DFT results

[r2SCAN+rVV10] K2PbPuTe4 [P2/m]: principal component of the electric field gradient at the lead site = 3.80 ×10²¹ V/m², Pb quadrupolar asymmetry parameter η_Q = 0.29
[r2SCAN] double perovskite RuTmBa2O6: principal component of the electric field gradient at the barium site = 0.183 ×10²¹ V/m², Ba quadrupolar asymmetry parameter η_Q = 0.00, magnitude of C_Q(Ba) = 1.05 MHz, position of the highest-frequency peak in the barium NQR spectrum = 0.523 MHz, principal component of the electric field gradient at the ruthenium site = 0.00 ×10²¹ V/m², principal component of the electric field gradient at the oxygen site = 5.40 ×10²¹ V/m²
[r2SCAN] AgY2S [Cmcm]: principal component of the electric field gradient at the silver site = -14.3 ×10²¹ V/m², Ag quadrupolar asymmetry parameter η_Q = 0.24, principal component of the electric field gradient at the sulfur site = -1.97 ×10²¹ V/m², S quadrupolar asymmetry parameter η_Q = 0.23, magnitude of C_Q(S) = 3.31 MHz, position of the highest-frequency peak in the sulfur NQR spectrum = 1.67 MHz
[r2SCAN] Ni4Sc5Ge6 [Immm]: principal component of the electric field gradient at the nickel site = 3.53 ×10²¹ V/m², Ni quadrupolar asymmetry parameter η_Q = 0.30, magnitude of C_Q(Ni) = 13.8 MHz, position of the highest-frequency peak in the nickel NQR spectrum = 7.02 MHz
[r2SCAN] NaCl3 [Pm-3n]: principal component of the electric field gradient at the sodium site = 0.00 ×10²¹ V/m², principal component of the electric field gradient at the chlorine site = 39.0 ×10²¹ V/m², Cl quadrupolar asymmetry parameter η_Q = 0.00, magnitude of C_Q(Cl) = 77.0 MHz, position of the highest-frequency peak in the chlorine NQR spectrum = 38.5 MHz
[r2SCAN+rVV10] CeTlCsBr6 [P-31c]: principal component of the electric field gradient at the cerium site = -0.132 ×10²¹ V/m², Ce quadrupolar asymmetry parameter η_Q = 0.00, principal component of the electric field gradient at the bromine site = 7.37 ×10²¹ V/m², Br quadrupolar asymmetry parameter η_Q = 0.67, magnitude of C_Q(Br) = 55.0 MHz, position of the highest-frequency peak in the bromine NQR spectrum = 29.5 MHz
[r2SCAN] AuCu3-type UGe3 [Pm-3m]: principal component of the electric field gradient at the germanium site = 14.7 ×10²¹ V/m², Ge quadrupolar asymmetry parameter η_Q = 0.05, magnitude of C_Q(Ge) = 69.7 MHz, position of the highest-frequency peak in the germanium NQR spectrum = 11.6 MHz
[r2SCAN] Cs2RhU3O12 [R-3m]: principal component of the electric field gradient at the cesium site = 1.03 ×10²¹ V/m², Cs quadrupolar asymmetry parameter η_Q = 0.08, magnitude of C_Q(Cs) = 0.085 MHz, position of the highest-frequency peak in the cesium NQR spectrum = 0.018 MHz, principal component of the electric field gradient at the rhodium site = -16.0 ×10²¹ V/m², Rh quadrupolar asymmetry parameter η_Q = 0.03